Computed values

r2SCAN meta-GGA gives RuW on a-SiO2 (remark: a learned potential made the glass) an effective work function of 4.11 eV, a work function of the parted electrode of 4.33 eV and a unrelaxed work of separation of 1.16 J/m². r2SCAN meta-GGA gives Ti3Co on a-ZrO2 (remark: a learned potential made the glass; this method failed a lab check: effective work function on HfO₂) an effective work function of 3.70 eV. r2SCAN meta-GGA predicts that W3Nb on a-SiO2 (remark: a learned potential made the glass) has an effective work function of 4.18 eV, a work function of the parted electrode of 3.88 eV and a unrelaxed work of separation of 2.43 J/m². r2SCAN meta-GGA predicts that Mg3Hf on a-HfO2 (remark: a learned potential made the glass; this method failed a lab check: effective work function on HfO₂) has an effective work function of 3.31 eV. r2SCAN meta-GGA gives AlPb on amorphous SiO2 (remark: a learned potential made the glass) an effective work function of 3.83 eV, a work function of the parted electrode of 3.83 eV and a unrelaxed work of separation of 0.175 J/m². r2SCAN meta-GGA predicts that Cu3Hf on a-Al2O3 (remark: a learned potential made the glass; this method failed a lab check: effective work function on HfO₂) has an effective work function of 4.04 eV. r2SCAN meta-GGA gives SbTi on a-HfO2 (remark: a learned potential made the glass; this method failed a lab check: effective work function on HfO₂) an effective work function of 3.88 eV. r2SCAN meta-GGA gives Al on a-SiO2 (remark: a learned potential made the glass) an effective work function of 3.90 eV, a work function of the parted electrode of 4.12 eV and a unrelaxed work of separation of 0.913 J/m². r2SCAN meta-GGA gives La3Al on a-Al2O3 (remark: a learned potential made the glass; this method failed a lab check: effective work function on HfO₂) an effective work function of 3.36 eV. r2SCAN meta-GGA predicts that Ag3Ru on amorphous Al2O3 (remark: a learned potential made the glass; this method failed a lab check: effective work function on HfO₂) has an effective work function of 4.20 eV. r2SCAN meta-GGA gives Tc3Ti on amorphous Al2O3 (remark: a learned potential made the glass; this method failed a lab check: effective work function on HfO₂) an effective work function of 4.16 eV. r2SCAN meta-GGA gives Pt3Ta on amorphous ZrO2 (remark: a learned potential made the glass; this method failed a lab check: effective work function on HfO₂) an effective work function of 4.58 eV. r2SCAN meta-GGA predicts that Cu3Al on a-Al2O3 (remark: a learned potential made the glass; this method failed a lab check: effective work function on HfO₂) has an effective work function of 4.13 eV. r2SCAN meta-GGA predicts that OsRe on a-HfSiO4 (remark: a learned potential made the glass; this method failed a lab check: effective work function on HfO₂) has an effective work function of 4.61 eV. r2SCAN meta-GGA predicts that IrTa on a-ZrO2 (remark: a learned potential made the glass; this method failed a lab check: effective work function on HfO₂) has an effective work function of 4.10 eV. r2SCAN meta-GGA gives V3Bi on a-HfO2 (remark: a learned potential made the glass; this method failed a lab check: effective work function on HfO₂) an effective work function of 3.91 eV. r2SCAN meta-GGA gives Nb3Si on a-HfO2 (remark: a learned potential made the glass; this method failed a lab check: effective work function on HfO₂) an effective work function of 3.78 eV. r2SCAN meta-GGA predicts that CoZr on a-Al2O3 (remark: a learned potential made the glass; this method failed a lab check: effective work function on HfO₂) has an effective work function of 3.66 eV. r2SCAN meta-GGA predicts that AlFe on amorphous ZrO2 (remark: a learned potential made the glass; this method failed a lab check: effective work function on HfO₂) has an effective work function of 3.72 eV. r2SCAN meta-GGA predicts that Hf3Mg on a-ZrO2 (remark: a learned potential made the glass; this method failed a lab check: effective work function on HfO₂) has an effective work function of 3.63 eV. r2SCAN meta-GGA predicts that Zr3Sn on a-ZrO2 (remark: a learned potential made the glass; this method failed a lab check: effective work function on HfO₂) has an effective work function of 3.63 eV. r2SCAN meta-GGA gives Au3Ta on a-SiO2 (remark: a learned potential made the glass) an effective work function of 4.58 eV, a work function of the parted electrode of 4.67 eV and a unrelaxed work of separation of 0.275 J/m². r2SCAN meta-GGA predicts that Ni3Al on amorphous HfO2 (remark: a learned potential made the glass; this method failed a lab check: effective work function on HfO₂) has an effective work function of 4.02 eV. r2SCAN meta-GGA predicts that Ta3Sr on a-SiO2 (remark: a learned potential made the glass) has an effective work function of 2.97 eV, a work function of the parted electrode of 2.48 eV and a unrelaxed work of separation of 2.49 J/m².